{"compound": "Si₀.₅Ge₀.₅(100)(2×1) surface with one hydrogen atom bonded to each end of every dimer", "system": "F atom (in F2N; bonded to N; one of 2 alike) of reacted NF3 (split into F2N (on Ge) and F (on Si)), coverage 0.82 per nm²", "method": "r2SCAN ΔSCF on r2SCAN+rVV10 geometries", "remark": "not checked against measurements; one random arrangement of the alloy; other products may be lower", "initial-state term of ΔEB(F 1s) relative to F attached to N in NF₃ gas [eV]": -1.78}
{"compound": "a-InGaZnO₄ (6.9 OH/nm²)", "system": "F atom (in ClF; bonded to Cl; accepting an H bond from O) of reacted ClF3 (split into ClF2O (with O from the slab, on In) and F (on In)), coverage 0.86 per nm²", "method": "r2SCAN ΔSCF on r2SCAN+rVV10 geometries", "remark": "not checked against measurements; one small patch, and a learned potential made the glass; the surface is metastable, as it has a lower form; other products may be lower", "initial-state part of the F 1s shift (relative to F bonded to Cl in gaseous ClF3, the mean over its unlike such atoms) [eV]": -1.82}
{"compound": "amorphous Al₂O₃ with 7.2 F atoms/nm²", "system": "F atom (bonded to Mo; F-Mo 1.82 Å; one of 4 alike) of intact adsorbed MoF6, coverage 0.90 per nm²", "method": "r2SCAN ΔSCF on r2SCAN+rVV10 geometries", "remark": "not checked against measurements; one small patch, and a learned potential made the glass; the surface is metastable, as it has a lower form; at best metastable, as a reacted form is lower", "initial-state term of ΔEB(F 1s) relative to F attached to Mo in MoF₆ gas [eV]": 1.33}
{"compound": "a-HfO₂ (6.7 OH/nm²)", "system": "F atom (bonded to Cl; one of 2 alike) of intact adsorbed ClF3, coverage 0.84 per nm²", "method": "r2SCAN ΔSCF on r2SCAN+rVV10 geometries", "remark": "not checked against measurements; one small patch, and a learned potential made the glass; at best metastable, as a reacted form is lower", "initial-state part of the F 1s shift (relative to F bonded to Cl in gaseous ClF3, 1.61 Å from its heavy neighbour) [eV]": -3.65}
{"compound": "Si(111):H with a single H on every topmost Si atom", "system": "F atom (in F2N; bonded to N; one of 2 alike) of reacted NF3 (split into F2N (on Si) and F (on Si)), coverage 0.87 per nm²", "method": "r2SCAN ΔSCF on r2SCAN+rVV10 geometries", "remark": "not checked against measurements; other products may be lower", "initial-state term of ΔEB(F 1s) relative to F attached to N in NF₃ gas [eV]": -1.69}
{"compound": "α-cristobalite SiO2(101) with 4.9 Si-CH3 per nm²", "system": "F atom (in ClF, which has no bond to the surface; bonded to Cl) of reacted ClF3 (split into ClF (with no bond to the surface), CH3F (with CH3 from the slab, with no bond to the surface) and F (on Si)), coverage 0.61 per nm²", "method": "r2SCAN ΔSCF on r2SCAN+rVV10 geometries", "remark": "not checked against measurements; other products may be lower", "initial-state part of the F 1s shift (relative to F bonded to Cl in gaseous ClF3, the mean over its unlike such atoms) [eV]": -0.27}
{"compound": "pristine AlN(10-10)", "system": "F atom (bonded to W; F-W 1.87 Å) of intact adsorbed WF6, coverage 1.08 per nm²", "method": "r2SCAN ΔSCF on r2SCAN+rVV10 geometries", "remark": "not checked against measurements; partly dissociated, with a bond stretched by over 18%; at best metastable, as a reacted form is lower", "initial-state term of ΔEB(F 1s) relative to F attached to W in WF₆ gas [eV]": -1.65}
{"compound": "uncovered (111) face of aluminum", "system": "F atom (in F5Mo; bonded to Mo) of the adsorbed product of the step MoF6 → MoF5* + F*, coverage 0.91 per nm²", "method": "r2SCAN ΔSCF on r2SCAN+rVV10 geometries", "remark": "not checked against measurements; the product may have lower forms", "initial-state term of ΔEB(F 1s) relative to F attached to Mo in MoF₆ gas, after adding the work function Φ of the adsorbate-free surface [eV]": -3.49}
{"compound": "germanium", "system": "(Fᵢ–V_Ge) defect complex, at the measured lattice, charge +1, atom: F with 1 Ge at 1.84 Å, part of the defect", "method": "r2SCAN ΔSCF", "remark": "such values missed their lab check, which had only other elements; one k-point can split like atoms by about 0.3 eV", "initial-state contribution to the F 1s core-level shift relative to interstitial F in charge state -1 [eV]": 2.03}
{"compound": "hydroxylated wurtzite ZnO(0001), with 5.6 bridging OH per nm²", "system": "F atom (in F5W; bonded to W; one of 4 alike) of the adsorbed product of the step O-H* + WF6 → O-WF5* + HF, coverage 0.92 per nm²", "method": "r2SCAN ΔSCF on r2SCAN+rVV10 geometries", "remark": "not checked against measurements; the slab has an unscreened polarization field; the product may have lower forms", "initial-state term of ΔEB(F 1s) relative to F attached to W in WF₆ gas [eV]": -4.81}
{"compound": "O-covered Ir(111) (0.25 ML, fcc sites, 2×2)", "system": "F atom (in a molecule with no bond to the surface; bonded to Cl; F-Cl 1.66 Å) of intact adsorbed ClF3, coverage 0.98 per nm²", "method": "r2SCAN ΔSCF on r2SCAN+rVV10 geometries", "remark": "not checked against measurements; partly dissociated, with a bond stretched by over 18%; at best metastable, as a reacted form is lower", "initial-state part of the F 1s shift (relative to F bonded to Cl in gaseous ClF3, 1.71 Å from its heavy neighbour, after adding the adsorbate-free surface's work function) [eV]": 1.24}